BrGaS, freestanding sheet by DFT (PBEsol) → average electron effective mass 0.70 mₑ
C54 titanium digermanide, uniaxial [010] strain of -0.75% by DFT (PBE) → density of states within about 0.2 eV of the Fermi energy 0.351 states/eV per atom